formula, space group, case, method, remark, result
Cu2 Mg1 S1 Se3 Si1, Cm, under biaxial strain of +0.8% in the (001) plane, PET-MAD-S 1.6 (machine-learned potential), -, energy relative to the unstrained structure 0.603 meV/atom; direction-averaged in-plane stress σip (positive for tension) 0.563 GPa
Ni5 Ti1, Cmmm, under biaxial strain of -0.75% in the (001) plane, r²SCAN+rVV10, -, electronic density of states near the Fermi level (within about 0.2 eV) 0.995 states/eV per atom; energy relative to the unstrained structure 0.995 meV/atom; direction-averaged in-plane stress σip (positive for tension) -2.022 GPa
BaSr3Zr4O12, P-42m, -0.5% biaxial strain in the (001) plane, PBE0, -, calculated band gap Eg 5.85 eV
Co3 V2 Zr1, P4/mmm, -, HSEsol, -, electronic density of states near the Fermi level (within about 0.2 eV) 0.385 states/eV per atom; near-EF spin polarization 21.27 %; maximum atom-resolved spin moment 1.805 Bohr magnetons
Ru2CoPt4Ti, P4/mmm, -, hybrid DFT (HSE06), not the ground state; doubtful, atomic volume 14.5 Å³ per atom
In5BN5Sb, Cm, -, DFT (r2SCAN), "doubtful: the cells may differ in a second way, such as a distortion that only some of them made, so their differences needn't come from the stated change", atomic volume 16.1 Å³ per atom
B2 Co3 Zn2, Cmmm, -, MACE-MPA-0 (machine-learned potential), -, "VRH shear modulus G 81.51 GPa; isotropic Young's modulus in the Voigt–Reuss–Hill (VRH) scheme 213.1 GPa; Poisson's ratio νH in the Hill approximation 0.307; speed of sound (longitudinal, polycrystalline) 6.117 km/s; isotropic aggregate VS 3.228 km/s; Debye temperature from elastic constants 499.0 K"
Bi2 Fe1 O6, Pnnm, at p = 10 GPa, DFT (PBEsol), -, calculated band gap Eg 0.00 eV
Co5 Ni1 Sn6, Cmmm, -, DFT (PBEsol), -, atomic volume 15.0 Å³ per atom
Co1 Fe1 Ni4 Pt4, P4mm, -, rMS-RPBEl, -, electronic density of states near the Fermi level (within about 0.2 eV) 0.904 states/eV per atom; near-EF spin polarization -55.73 %; maximum atom-resolved spin moment 3.018 Bohr magnetons
Al2 Ta1 Zn1, P4/mmm, -, BEEF-vdW, -, formation energy per atom -0.15 eV per atom
Mo1 N1, P6_3/mmc, under biaxial strain of -1.5% in the (11-20) plane, DFT (r2SCAN), -, out-of-plane strain normal to (11-20) 1.104 %